{"formula": "BN", "sg": "Fmm2, No. 42", "case": "two-dimensional (2D) nanosheet, number of layers: 1", "xc": "rev-vdW-DF2", "ΔEf [eV/atom]": -1.31}
{"formula": "In₂GaAlSb₄", "sg": "P1, No. 1", "case": "Hg replacing Ga (HgGa), 1-in-4 replacement", "xc": "r2SCAN+SOC", "remark": "doubtful: it includes the strain energy of another functional's geometry", "energy of substitution [eV]": 0.77}
{"formula": "MgCdCl₄", "sg": "C2/m, No. 12", "xc": "optB86b-vdW", "remark": "doubtful: it includes the strain energy of another functional's geometry", "ΔEf [eV/atom]": -1.67}
{"formula": "SrFe₂As₂", "sg": "I4/mmm, No. 139", "case": "neutral Fe vacancy (VFe), supercell size: 25 atoms", "xc": "PBEsol", "DOS within ~0.4 eV of EF [states/eV per atom]": 0.801}
{"formula": "Sc₂InGaO₆", "sg": "R3, No. 146", "xc": "MACE-MPA-0+D3(BJ) (machine-learned potential)", "shear modulus (VRH average) [GPa]": 73.52, "Hill-averaged Young's modulus [GPa]": 192.7, "largest normal-mode wavenumber at the simulation cell's Brillouin-zone center [cm⁻¹]": 631.0, "mixing energy relative to ScInO₃ and ScGaO₃ in the R32 structure [meV/atom]": 0.449, "Poisson's ratio νH in the Hill approximation": 0.310, "longitudinal wave speed cL in a polycrystal [km s⁻¹]": 7.080}
{"formula": "TiSn₃S₈", "sg": "R3̄m, No. 166", "case": "neutral Sn vacancy (VSn), supercell size: 24 atoms", "xc": "SCAN", "calculated widest gap in the density of states around EF [eV]": 1.140, "calculated HOMO-LUMO gap [eV]": 1.140}
{"formula": "TaN", "case": "(101̄0) thin film, ~8 Å thick, outermost Ta replaced by W", "xc": "WC", "work function φ [eV]": 4.60}
{"formula": "Y₂GaN₃", "sg": "R3, No. 146", "xc": "PBEsol", "average volume per atom [Å³ per atom]": 15.2}